optB88-vdW//rev-vdW-DF2 gives scission of SiH2I2* into SiHI2* and H* on the (100) face of the δ phase of Ni2Si terminated by Ni (axes b < a < c) (remark: not checked against measurements; an adsorbate has partly split) a Δ_rE for separately adsorbed species of -0.16 eV.

PBEsol ΔSCF on r2SCAN+rVV10 geometries gives a surface Hf atom (bonded to 5 O; 0.9 Å below the surface's top heavy atom; one of 4 alike) of bare m-HfO2(001) surface (remark: its lab check passed, but had no case like this; the surface is metastable, as it has a lower form; less sure for a transition metal in a compound) a XPS chemical shift of Hf 4f7/2 from the substrate component of 0.06 eV.

PBEsol on HSE06 geometries gives a vacancy of O in rutile GeO2 (P42/mnm) (charge +1, spin 1/2, about C2v symmetry, nucleus: O with 3 Ge at 1.88 to 1.91 Å, 1.88 Å from the atom with the most spin, mean of 2 alike) (remark: this charge is never the stable one) a ¹⁷O Fermi contact term of -24.2 MHz, an electron–nuclear dipolar coupling constant T for ¹⁷O (A∥ = A_iso + 2T) of -3.49 MHz, an electric quadrupole interaction constant eQV_zz/h of O-17 of 8.14 MHz and a site spin magnetisation (Voronoi-cell integration) of 0.024 electrons.

HSE06 ΔSCF on r2SCAN geometries predicts that Al on Si's site next to a vacancy of O in α-quartz SiO2 (P3221) (charge +1, atom: O with 3 Si at 1.77 to 1.82 Å, 1.8 Å from the defect) (remark: such values missed their lab check; an unsure alignment) has an O 1s core-level shift relative to the perfect crystal of 3.06 eV.

detailed balance with unit sticking on r2SCAN+rVV10//rev-vdW-DF2 gives NO adsorbed on the Ru(10-15) surface (remark: the same calculation in rev-vdW-DF2 missed its lab check on binding energies) a log10(k_d/s⁻¹) for desorption at 200 °C of -18.3, a log10(k_d/s⁻¹) for desorption at 300 °C of -12.2 and a log10(k_d/s⁻¹) for desorption at 400 °C of -7.8.

ωB97X-D3(BJ) predicts that gaseous VEtCl3⁺ (singlet, cation of: trichloro(ethyl)vanadium) has a stockholder (Hirshfeld) charge on V of 0.47 e, a Hirshfeld fragment charge of C2H5 of 0.26 e and a per-atom Cl Hirshfeld charge of 0.09 e.

ωB97M-V with measured sublimation enthalpies and rev-vdW-DF2's formation energy of the solid gives the reaction Ru(C6H6)(chd)(g) + SiH3CH3(g) → RuSi(s) + 13/6 C6H6(g) + 7/2 H2(g) (chd: 1,3-cyclohexadiene) (remark: this method missed its lab check) a reaction enthalpy at 298 K of -2.00 eV.

r2SCAN+rVV10 gives the reaction Si-O + H2 → Si-H + H-O of one molecule with one Si-O bond in organosilicate glass (SiCOH) with CH3/Si = 1 (Si22C22O33H66 model) (at one 1.63 Å bond picked for a low product, with the attacked Si bonded to 3 O and 1 C, and the leaving O to 2 Si at an angle of 135° to the bond, in the product) (remark: the glass is a bond-switching model) a Si–O distance for the scissile bond (attacked to departing atom) of 3.66 Å, a distance between the attacked Si and the attacking H of the molecule of 1.48 Å, a distance d(H–H) between the molecule's attacking atom and the atom being transferred of 3.01 Å and an O(leaving)–H(transferred) distance of 0.97 Å.